Relaxed structures from a DFT study of interstitial Ru at the 90° Shockley partial in Si (Fd-3m)

They can include metastable forms and reference structures, such as a clean host or a free molecule. Learned potentials proposed many of the starting structures, and made any amorphous part.

The defect in the dipole's cell (RuSi576), relaxed in r2SCAN:
577
Lattice="18.8602 -18.9094 0.0129 21.0645 18.9094 -0.0214 0 0 15.3992" pbc="T T T"
Si 19.637 -16.155 0.021
Si 21.825 -15.356 0.022
Si 15.067 -12.998 0.018
Si 21.73 -13.001 0.016
Si 17.288 -12.205 0.02
Si 23.914 -12.177 0.014
Si 10.548 -9.87 0.022
Si 17.257 -9.84 0.015
Si 23.88 -9.84 0.01
Si 19.483 -9.056 0.013
Si 19.516 -6.694 0.013
Si 28.293 -6.01 0.019
Si 8.256 -5.887 0.013
Si 15.068 -5.898 0.009
Si 21.745 -5.908 0.008
Si 28.294 -3.692 0.048
Si 8.183 -3.514 0.002
Si 15.168 -3.531 0.008
Si 21.859 -3.549 0.007
Si 3.676 -2.761 0.022
Si 17.443 -2.756 0.008
Si 17.749 -0.407 0.017
Si 1.085 0.393 0.031
Si 19.993 0.394 0.002
Si 20.266 2.745 0.011
Si 27.046 2.68 0.006
Si 34.007 2.713 0.015
Si 7.339 2.787 0.004
Si 13.744 2.894 0.019
Si 29.348 3.413 0.044
Si 22.518 3.536 0.013
Si 36.22 3.547 0.007
Si 15.952 3.611 0.009
Si 29.367 5.816 0.027
Si 16.01 5.948 0.009
Si 22.619 5.895 0.009
Si 31.609 6.636 0.006
Si 18.223 6.711 0.004
Si 24.864 6.671 0.017
Si 24.891 9.039 0.009
Si 18.242 9.058 0.003
Si 20.451 9.847 0
Si 27.126 9.823 0.017
Si 13.829 9.857 0.02
Si 13.794 12.202 0.037
Si 20.415 12.203 -0.004
Si 27.1 12.2 0.004
Si 22.625 12.991 -0.003
Si 22.532 15.35 -0.006
Si 18.092 16.136 -0.013
Si 3.35 -0.402 0.084
Si 7.63 0.424 0.075
Si 13.351 0.612 0.266
Si 31.319 -0.636 1.226
Si 11.137 0.614 1.258
Si 11.718 -3.427 1.809
Si 33.567 -0.593 1.775
Si 10.578 2.865 1.762
Si 16.323 -16.145 1.945
Si 18.523 -15.348 1.947
Si 18.418 -12.993 1.942
Si 25.023 -12.962 1.925
Si 13.898 -12.255 1.945
Si 20.624 -12.206 1.94
Si 13.891 -9.862 1.934
Si 20.586 -9.852 1.937
Si 27.183 -9.816 1.907
Si 16.131 -9.063 1.943
Si 22.792 -9.059 1.937
Si 29.406 -9.093 1.927
Si 9.429 -9.044 1.946
Si 29.387 -6.771 1.932
Si 16.165 -6.686 1.944
Si 22.812 -6.712 1.937
Si 9.432 -6.64 1.934
Si 18.412 -5.907 1.94
Si 25.023 -5.943 1.931
Si 31.53 -5.861 1.944
Si 11.684 -5.826 1.873
Si 25.094 -3.599 1.944
Si 18.521 -3.543 1.942
Si 33.75 -2.912 1.93
Si 20.776 -2.754 1.93
Si 14.056 -2.702 1.911
Si 21.074 -0.404 1.913
Si 23.364 0.374 1.858
Si 37.717 0.405 1.912
Si 23.631 2.728 1.924
Si 4.075 2.757 1.937
Si 16.967 2.757 1.937
Si 32.746 3.384 1.945
Si 19.195 3.545 1.935
Si 25.919 3.486 1.936
Si 6.227 3.605 1.908
Si 12.712 3.729 1.923
Si 32.723 5.801 1.931
Si 19.295 5.9 1.929
Si 25.989 5.863 1.935
Si 12.732 6.036 1.929
Si 21.52 6.694 1.93
Si 8.341 6.769 1.864
Si 14.942 6.752 1.931
Si 28.265 9.025 1.94
Si 14.939 9.084 1.933
Si 21.552 9.054 1.927
Si 23.777 9.842 1.929
Si 17.145 9.85 1.925
Si 17.107 12.193 1.919
Si 23.751 12.207 1.925
Si 19.301 12.988 1.92
Si 25.975 13.006 1.928
Si 19.204 15.339 1.911
Si 21.392 16.14 1.916
Si 21.086 18.5 1.925
Si 4.831 -3.538 1.95
Si 31.48 -3.454 1.972
Si 27.299 -2.856 1.98
Si 7.055 -2.709 1.959
Si 27.594 -0.521 1.961
Si 14.532 -0.374 2.011
Si 4.48 0.411 2.005
Si 16.75 0.402 1.962
Si 30.397 2.661 2.049
Si 28.251 6.625 1.962
Si 6.792 -0.343 2.11
Si 29.767 0.387 2.515
Si 11.237 -0.344 3.467
Si 9.468 3.681 3.698
Si 26.082 -9.08 3.842
Si 12.79 -6.631 3.829
Si 10.658 -2.65 3.757
Si 24.304 -0.416 3.837
Si 36.639 -0.41 3.818
Si 26.53 0.351 3.837
Si 34.371 0.374 3.768
Si 34.007 2.724 3.847
Si 13.687 2.781 3.828
Si 22.526 3.533 3.847
Si 36.226 3.544 3.845
Si 22.627 5.899 3.849
Si 9.448 6.006 3.765
Si 18.232 9.038 3.846
Si 13.83 9.874 3.84
Si 13.797 12.221 3.839
Si 20.408 12.192 3.845
Si 27.141 12.251 3.849
Si 22.616 12.982 3.848
Si 22.516 15.338 3.841
Si 18.106 16.142 3.839
Si 19.645 -16.15 3.873
Si 21.831 -15.347 3.874
Si 15.07 -13.003 3.865
Si 21.73 -12.998 3.866
Si 17.292 -12.211 3.867
Si 23.922 -12.202 3.86
Si 10.546 -9.869 3.868
Si 23.882 -9.86 3.858
Si 17.26 -9.847 3.864
Si 19.483 -9.062 3.862
Si 12.775 -9.031 3.851
Si 26.08 -6.754 3.855
Si 19.512 -6.703 3.862
Si 28.295 -6.053 3.861
Si 15.052 -5.87 3.867
Si 21.735 -5.911 3.861
Si 8.319 -5.806 3.867
Si 28.31 -3.749 3.879
Si 21.834 -3.555 3.862
Si 34.815 -3.624 3.883
Si 15.128 -3.493 3.872
Si 8.308 -3.391 3.858
Si 3.652 -2.77 3.866
Si 24.057 -2.77 3.862
Si 17.422 -2.742 3.868
Si 3.334 -0.409 3.874
Si 17.729 -0.392 3.92
Si 1.102 0.401 3.851
Si 13.435 0.423 3.904
Si 20.004 0.393 3.868
Si 20.274 2.746 3.857
Si 26.996 2.689 3.893
Si 7.294 2.888 3.86
Si 15.902 3.556 3.856
Si 29.354 5.833 3.923
Si 15.989 5.91 3.851
Si 31.608 6.637 3.862
Si 18.206 6.688 3.852
Si 24.872 6.682 3.852
Si 11.642 6.771 3.851
Si 11.633 9.091 3.855
Si 24.906 9.058 3.851
Si 20.441 9.835 3.851
Si 27.145 9.86 3.855
Si 16.009 12.952 3.855
Si 30.423 -2.822 4.013
Si 29.328 3.436 3.994
Si 7.703 0.598 4.128
Si 29.836 -0.61 4.663
Si 9.908 0.604 5.127
Si 27.649 -0.627 5.625
Si 10.446 2.848 5.63
Si 11.71 -3.434 5.743
Si 33.44 -0.436 5.724
Si 37.734 0.401 5.74
Si 8.353 6.74 5.716
Si 16.307 -16.153 5.798
Si 18.513 -15.357 5.799
Si 18.413 -12.999 5.796
Si 25.019 -12.951 5.799
Si 13.943 -12.203 5.79
Si 20.62 -12.212 5.793
Si 20.581 -9.857 5.79
Si 13.913 -9.829 5.776
Si 27.188 -9.837 5.761
Si 22.788 -9.068 5.783
Si 29.394 -9.075 5.793
Si 9.426 -9.047 5.794
Si 16.147 -9.048 5.787
Si 29.389 -6.755 5.801
Si 16.175 -6.681 5.783
Si 22.804 -6.724 5.786
Si 9.431 -6.646 5.79
Si 25.013 -5.958 5.78
Si 31.589 -5.996 5.814
Si 18.418 -5.906 5.786
Si 11.679 -5.832 5.767
Si 4.813 -3.555 5.784
Si 25.068 -3.625 5.788
Si 18.524 -3.547 5.786
Si 27.274 -2.917 5.786
Si 20.771 -2.754 5.787
Si 33.697 -2.801 5.778
Si 7.023 -2.713 5.774
Si 14.019 -2.695 5.821
Si 21.055 -0.404 5.794
Si 4.314 0.402 5.829
Si 16.601 0.41 5.85
Si 23.289 0.4 5.774
Si 23.597 2.748 5.785
Si 4.076 2.767 5.787
Si 16.955 2.755 5.786
Si 19.192 3.537 5.78
Si 25.871 3.522 5.79
Si 32.867 3.519 5.799
Si 6.234 3.623 5.804
Si 12.66 3.58 5.755
Si 12.703 5.925 5.759
Si 19.293 5.897 5.778
Si 25.968 5.89 5.786
Si 32.787 5.889 5.783
Si 14.908 6.713 5.766
Si 21.522 6.683 5.777
Si 28.22 6.676 5.811
Si 21.55 9.045 5.775
Si 14.922 9.06 5.762
Si 28.251 9.057 5.789
Si 17.139 9.814 5.771
Si 23.776 9.83 5.777
Si 17.113 12.153 5.766
Si 23.744 12.195 5.772
Si 19.3 12.982 5.768
Si 25.966 12.991 5.773
Si 19.216 15.339 5.764
Si 21.404 16.141 5.769
Si 21.124 18.507 5.762
Si 31.564 -3.676 5.853
Si 6.524 -0.378 5.888
Si 14.275 -0.334 5.95
Si 30.645 2.692 5.893
Si 31.272 0.39 6.157
Si 9.815 -0.376 7.313
Si 10.406 -2.684 7.6
Si 26.704 0.338 7.59
Si 34.513 0.362 7.631
Si 9.464 3.668 7.59
Si 9.439 5.99 7.641
Si 19.641 -16.154 7.727
Si 21.828 -15.353 7.725
Si 15.07 -12.998 7.721
Si 21.735 -12.996 7.718
Si 17.29 -12.205 7.722
Si 23.919 -12.168 7.715
Si 10.546 -9.863 7.721
Si 17.257 -9.839 7.717
Si 23.892 -9.827 7.711
Si 12.782 -9.052 7.702
Si 19.482 -9.055 7.715
Si 26.1 -9.048 7.686
Si 12.811 -6.666 7.68
Si 19.511 -6.695 7.716
Si 26.119 -6.709 7.701
Si 8.255 -5.886 7.714
Si 15.067 -5.895 7.71
Si 21.737 -5.907 7.712
Si 28.332 -5.945 7.72
Si 28.377 -3.6 7.733
Si 34.812 -3.637 7.675
Si 8.182 -3.513 7.702
Si 15.166 -3.529 7.71
Si 21.842 -3.548 7.715
Si 3.674 -2.763 7.725
Si 17.439 -2.753 7.712
Si 24.073 -2.759 7.708
Si 17.748 -0.403 7.723
Si 24.411 -0.412 7.652
Si 36.724 -0.414 7.675
Si 19.992 0.396 7.712
Si 20.261 2.746 7.712
Si 27.014 2.694 7.681
Si 34.018 2.701 7.722
Si 7.338 2.784 7.704
Si 13.746 2.894 7.717
Si 22.511 3.537 7.714
Si 29.323 3.451 7.735
Si 36.226 3.546 7.713
Si 15.952 3.618 7.705
Si 29.354 5.842 7.716
Si 22.615 5.897 7.709
Si 16.006 5.958 7.701
Si 31.606 6.646 7.704
Si 11.645 6.729 7.68
Si 18.223 6.71 7.704
Si 24.86 6.671 7.716
Si 11.641 9.049 7.683
Si 24.888 9.04 7.708
Si 18.24 9.055 7.704
Si 13.847 9.813 7.703
Si 20.449 9.845 7.7
Si 27.122 9.83 7.718
Si 13.829 12.138 7.716
Si 20.412 12.201 7.697
Si 27.097 12.204 7.705
Si 16.017 12.936 7.681
Si 22.623 12.989 7.7
Si 22.529 15.348 7.699
Si 18.106 16.13 7.684
Si 30.592 -2.863 7.811
Si 3.35 -0.403 7.793
Si 1.087 0.393 7.75
Si 7.63 0.422 7.776
Si 13.356 0.611 7.966
Si 31.168 -0.623 8.28
Si 11.14 0.612 8.957
Si 33.323 -0.615 9.386
Si 11.718 -3.425 9.51
Si 10.58 2.863 9.462
Si 18.418 -12.994 9.644
Si 25.02 -12.968 9.625
Si 13.893 -12.257 9.642
Si 20.625 -12.203 9.641
Si 13.889 -9.864 9.634
Si 20.591 -9.847 9.636
Si 27.18 -9.832 9.605
Si 16.128 -9.064 9.643
Si 29.4 -9.116 9.618
Si 9.427 -9.043 9.648
Si 22.799 -9.048 9.636
Si 29.396 -6.801 9.619
Si 16.162 -6.687 9.646
Si 22.827 -6.697 9.634
Si 9.432 -6.639 9.634
Si 18.409 -5.907 9.642
Si 25.041 -5.915 9.624
Si 11.683 -5.825 9.574
Si 25.136 -3.563 9.628
Si 18.516 -3.542 9.647
Si 33.754 -2.905 9.616
Si 20.768 -2.752 9.64
Si 14.056 -2.7 9.613
Si 21.064 -0.402 9.637
Si 27.576 -0.426 9.605
Si 23.343 0.383 9.605
Si 37.689 0.394 9.636
Si 23.623 2.734 9.629
Si 4.074 2.754 9.639
Si 16.966 2.765 9.638
Si 32.729 3.384 9.631
Si 19.196 3.545 9.64
Si 25.913 3.482 9.635
Si 6.225 3.6 9.608
Si 12.714 3.727 9.623
Si 32.718 5.799 9.624
Si 19.294 5.9 9.632
Si 25.986 5.86 9.633
Si 12.734 6.033 9.629
Si 14.944 6.748 9.635
Si 21.52 6.692 9.634
Si 8.338 6.756 9.562
Si 28.261 9.03 9.64
Si 14.943 9.078 9.642
Si 21.55 9.052 9.63
Si 17.145 9.848 9.629
Si 23.777 9.838 9.632
Si 17.105 12.191 9.627
Si 23.75 12.204 9.628
Si 19.298 12.986 9.624
Si 25.973 13.004 9.631
Si 19.197 15.337 9.62
Si 21.385 16.138 9.622
Si 21.068 18.496 9.639
Si 16.319 -16.153 9.651
Si 18.52 -15.35 9.65
Si 31.595 -6.055 9.675
Si 31.601 -3.748 9.701
Si 4.83 -3.54 9.653
Si 27.352 -2.791 9.657
Si 7.054 -2.711 9.66
Si 14.535 -0.373 9.715
Si 4.482 0.409 9.709
Si 16.752 0.408 9.668
Si 30.374 2.667 9.705
Si 28.245 6.632 9.66
Si 6.794 -0.344 9.812
Si 29.781 0.367 9.799
Si 11.237 -0.344 11.166
Si 34.202 0.316 11.431
Si 9.468 3.677 11.397
Si 26.081 -9.082 11.536
Si 26.085 -6.756 11.542
Si 12.789 -6.634 11.529
Si 28.3 -6.064 11.534
Si 28.346 -3.763 11.539
Si 10.657 -2.65 11.458
Si 36.532 -0.423 11.507
Si 33.971 2.689 11.534
Si 13.686 2.782 11.531
Si 36.197 3.523 11.54
Si 9.448 6.001 11.464
Si 20.405 12.192 11.549
Si 22.613 12.98 11.55
Si 22.513 15.336 11.544
Si 18.086 16.142 11.545
Si 19.644 -16.151 11.574
Si 21.83 -15.348 11.574
Si 15.056 -13.019 11.563
Si 21.729 -12.998 11.565
Si 17.28 -12.22 11.565
Si 23.921 -12.203 11.559
Si 10.544 -9.875 11.567
Si 17.256 -9.854 11.562
Si 23.883 -9.86 11.556
Si 19.482 -9.064 11.561
Si 12.772 -9.034 11.551
Si 19.517 -6.703 11.559
Si 15.05 -5.871 11.568
Si 21.741 -5.906 11.557
Si 8.319 -5.808 11.568
Si 21.853 -3.55 11.557
Si 34.791 -3.612 11.587
Si 15.126 -3.493 11.574
Si 8.308 -3.393 11.558
Si 30.499 -2.931 11.594
Si 3.649 -2.772 11.568
Si 24.081 -2.756 11.55
Si 17.419 -2.74 11.572
Si 3.332 -0.411 11.575
Si 17.73 -0.39 11.63
Si 24.372 -0.407 11.558
Si 26.624 0.344 11.604
Si 1.1 0.399 11.552
Si 13.434 0.425 11.606
Si 20.007 0.394 11.589
Si 20.277 2.746 11.563
Si 26.993 2.687 11.593
Si 7.295 2.886 11.559
Si 22.531 3.532 11.559
Si 15.901 3.56 11.561
Si 29.353 5.82 11.609
Si 15.987 5.914 11.561
Si 22.629 5.897 11.555
Si 31.603 6.63 11.558
Si 18.205 6.689 11.555
Si 24.877 6.672 11.558
Si 11.64 6.766 11.55
Si 18.23 9.039 11.551
Si 11.632 9.084 11.554
Si 24.908 9.05 11.553
Si 13.841 9.834 11.577
Si 20.439 9.835 11.554
Si 27.147 9.854 11.56
Si 13.814 12.161 11.607
Si 27.142 12.247 11.551
Si 16.001 12.957 11.561
Si 29.312 3.425 11.665
Si 7.707 0.597 11.827
Si 30.025 -0.663 11.857
Si 9.91 0.605 12.828
Si 28.025 -0.671 13.241
Si 10.446 2.849 13.331
Si 11.708 -3.437 13.443
Si 27.34 -2.905 13.449
Si 37.694 0.393 13.407
Si 8.352 6.74 13.413
Si 21.1 18.505 13.448
Si 16.295 -16.158 13.489
Si 18.504 -15.36 13.496
Si 18.408 -13.001 13.493
Si 25.019 -12.952 13.497
Si 13.925 -12.222 13.487
Si 20.618 -12.212 13.491
Si 20.583 -9.855 13.487
Si 13.906 -9.842 13.473
Si 27.185 -9.838 13.457
Si 9.427 -9.053 13.494
Si 16.142 -9.055 13.484
Si 22.791 -9.063 13.48
Si 29.392 -9.076 13.486
Si 29.377 -6.757 13.49
Si 9.431 -6.651 13.49
Si 16.175 -6.686 13.481
Si 22.816 -6.714 13.479
Si 18.42 -5.908 13.483
Si 25.028 -5.943 13.466
Si 31.558 -5.949 13.535
Si 11.678 -5.835 13.467
Si 4.814 -3.556 13.483
Si 25.117 -3.602 13.463
Si 18.532 -3.548 13.482
Si 20.784 -2.754 13.483
Si 33.66 -2.793 13.49
Si 7.024 -2.713 13.474
Si 14.016 -2.696 13.522
Si 21.09 -0.407 13.503
Si 33.309 -0.444 13.468
Si 4.319 0.402 13.524
Si 23.343 0.385 13.49
Si 23.614 2.739 13.493
Si 4.077 2.766 13.485
Si 16.955 2.753 13.488
Si 19.192 3.538 13.482
Si 25.89 3.507 13.505
Si 32.826 3.474 13.485
Si 6.235 3.623 13.502
Si 12.658 3.583 13.457
Si 12.7 5.928 13.463
Si 19.293 5.897 13.48
Si 25.977 5.877 13.496
Si 32.766 5.856 13.479
Si 14.908 6.708 13.486
Si 21.523 6.684 13.479
Si 28.231 6.653 13.514
Si 21.551 9.045 13.476
Si 28.256 9.04 13.491
Si 14.923 9.052 13.498
Si 17.135 9.819 13.476
Si 23.777 9.828 13.478
Si 17.108 12.16 13.469
Si 23.746 12.194 13.471
Si 19.295 12.986 13.471
Si 25.967 12.989 13.473
Si 19.206 15.343 13.466
Si 21.396 16.141 13.469
Si 31.502 -3.61 13.579
Si 6.527 -0.378 13.586
Si 16.593 0.409 13.552
Si 30.593 2.622 13.554
Si 14.269 -0.335 13.651
Si 31.037 0.253 13.701
Si 9.815 -0.376 15.014
Si 10.406 -2.684 15.3
Si 24.526 -0.443 15.34
Ru 29.467 -0.333 15.346
Si 26.884 0.307 15.311
Si 34.505 0.387 15.286
Si 9.464 3.674 15.29
Si 9.439 5.997 15.342
Si 12.782 -9.056 15.401
Si 26.084 -9.066 15.383
Si 12.812 -6.67 15.378
Si 26.083 -6.737 15.397
Si 34.794 -3.632 15.371
Si 24.103 -2.774 15.394
Si 30.321 -2.58 15.361
Si 36.718 -0.407 15.361
Si 11.643 6.741 15.382
Si 11.635 9.064 15.387
Si 16.004 12.945 15.383
